Calculated properties

Formula  Symmetry  System  Method  Result  measured
Gd2 Mg1 O6 Si1  P2$_1$/c  -  r2SCAN meta-GGA  density 7.30 g/cm³; energy above competing phases 53 meV/atom; cohesive energy 6.54 eV/atom  -
As1 O4 Pd1  P2/m  -  r2SCAN meta-GGA  density 6.49 g/cm³; energy above competing phases 96 meV/atom; cohesive energy 3.89 eV/atom  -
Co1 Ga1 Mg2  P6$_3$/mmc  -  r²SCAN+rVV10  density 4.46 g/cm³; energy above competing phases 124 meV/atom; cohesive energy 2.93 eV/atom; states at Fermi level 0.53 per eV per atom  -
NiAg4O  I4/mmm  -  r2SCAN meta-GGA  density 9.39 g/cm³; energy above competing phases 173 meV/atom; cohesive energy 3.38 eV/atom; states at Fermi level 0.25 per eV per atom  -
CdP6ON10  C2/m  -  r²SCAN+rVV10  density 3.90 g/cm³; cohesive energy 4.76 eV/atom  -
Cu2 Mg1 Si1 Te4  Pmn2$_1$  -  r²SCAN+rVV10  density 5.22 g/cm³; energy above competing phases 27 meV/atom; cohesive energy 3.43 eV/atom  -
Au2 Ga1 Y1  Cmcm  -  revTPSS  density 11.98 g/cm³; states at Fermi level 0.48 per eV per atom  -
Cu1 Re35  P-6m2  spin polarization neglected  r2SCAN meta-GGA  density 20.77 g/cm³; cohesive energy 7.42 eV/atom; states at Fermi level 0.754 per eV per atom  -
Ge1 Ru2 Si1  Fm-3m  -  r2SCAN meta-GGA  density 9.67 g/cm³; energy above competing phases 59 meV/atom; cohesive energy 5.69 eV/atom; states at Fermi level 0.15 per eV per atom  -
tantalum orthoborate  I4$_1$/a  -  r2SCAN meta-GGA  density 8.71 g/cm³; energy above competing phases 208 meV/atom; cohesive energy 6.97 eV/atom  TaBO4 (behierite, I41/amd): density = 7.86 g/cm³
In26 Li1 P26 W1  Cm  -  r2SCAN meta-GGA  density 4.81 g/cm³; energy above competing phases 110 meV/atom; cohesive energy 3.23 eV/atom  -
Cs2SeS  P21/c  -  r²SCAN+rVV10  density 3.97 g/cm³; energy above competing phases 39 meV/atom; cohesive energy 2.96 eV/atom  -
Mo1 W4  I4/mmm  -  r2SCAN meta-GGA  density 17.41 g/cm³; energy above competing phases 3 meV/atom; cohesive energy 7.50 eV/atom; states at Fermi level 0.43 per eV per atom  -
C13 Ti3 W10  P6$_3$/mmc  -  r2SCAN meta-GGA  density 13.31 g/cm³; energy above competing phases -5 meV/atom; cohesive energy 7.79 eV/atom; states at Fermi level 0.13 per eV per atom  -
Pd7 Se2  P2$_1$/c  -  r2SCAN meta-GGA  density 10.54 g/cm³; energy above competing phases 17 meV/atom; cohesive energy 3.92 eV/atom; states at Fermi level 0.47 per eV per atom  -
Cl4 Hg1 Li2  Fd-3m  -  r²SCAN+rVV10  density 3.94 g/cm³; energy above competing phases 24 meV/atom; cohesive energy 2.87 eV/atom  -
HfTiMoO7  P21/m  -  r²SCAN+rVV10  density 6.03 g/cm³; cohesive energy 6.68 eV/atom  -
Sn5 Te6  P-1  -  r2SCAN meta-GGA  density 6.29 g/cm³; energy above competing phases 39 meV/atom; cohesive energy 2.93 eV/atom; states at Fermi level 0.07 per eV per atom  -
Pt2 Zr1  Pnma  -  r2SCAN meta-GGA  density 15.55 g/cm³; energy above competing phases 60 meV/atom; cohesive energy 6.78 eV/atom; states at Fermi level 0.30 per eV per atom  -
NiPbBi2  Pnma  -  DFT (PBEsol)  density 11.15 g/cm³; energy above competing phases -26 meV/atom; states at Fermi level 0.35 per eV per atom  -
ThNF  Pnma  -  optB86b-vdW  density 9.50 g/cm³; energy above competing phases 34 meV/atom  -
TaMo2Sn  P4/nmm  no spin  r2SCAN meta-GGA  density 10.83 g/cm³; cohesive energy 5.48 eV/atom; states at Fermi level 0.893 per eV per atom  -
titanium disulphide  R-3m  -  r²SCAN+rVV10  density 3.22 g/cm³; energy above competing phases 39 meV/atom; cohesive energy 5.17 eV/atom; states at Fermi level 0.07 per eV per atom  TiS2 (P-3m1): cohesive energy = 4.94 eV per atom (heats of formation); TiS2 (hexagonal, P-3m1): density = 3.22 g/cm³
N36 Pb1 Sb3  P1  -  r²SCAN+rVV10  density 3.17 g/cm³; energy above competing phases 611 meV/atom; cohesive energy 4.02 eV/atom  -